First-principles data

compound	symmetry	case	functional	residual resistivity [μΩ cm]	residual resistivity per defect concentration [μΩ cm per % of sites]
RhAl	Pm-3m	random substitution of rhodium by nickel, mean over directions with stationary atoms, defect-to-lattice-site ratio 11.8:100, or 24% of the rhodium positions	PBEsol + Kubo-Greenwood	33.1	2.8
CuAl2	I4/mcm	randomly placed Ta atoms on Al sites, 11.9 per 100 lattice sites, or 18% of the Al sites, atoms at rest, averaged over directions	r2SCAN + Kubo-Greenwood on PBEsol geometries	122	10